Simulation summary

r2SCAN+SOC gives the Ga$_{Zn}$ defect in Sc$_{4}$Ir$_{2}$PdZn (space group #166) (substituted fraction x = 1/4) a D(E) averaged from about 0.4 eV below to about 0.4 eV above E$_{F}$ of 0.505 states/eV per atom.

rev-vdW-DF2 predicts that the N$_{C}$ defect in Ni$_{3}$InC (space group #166) (substituted fraction x = 1/7) has a D(E) averaged from about 0.4 eV below to about 0.4 eV above E$_{F}$ of 0.507 states/eV per atom.

DFT-PBEsol predicts that the V$_{Ni}^{0}$ defect (4-fold site) in Sr$_{2}$RhNi$_{3}$Sb$_{4}$ (space group #115) (supercell size: 30 atoms) has a D(E) averaged from about 0.4 eV below to about 0.4 eV above E$_{F}$ of 0.602 states/eV per atom.

rVV10 gives the W$_{Nb}$ defect (site 1 of 2) in NbSe$_{2}$ (space group #194) (x_W = 25%) a D(E) averaged from about 0.4 eV below to about 0.4 eV above E$_{F}$ of 0.604 states/eV per atom.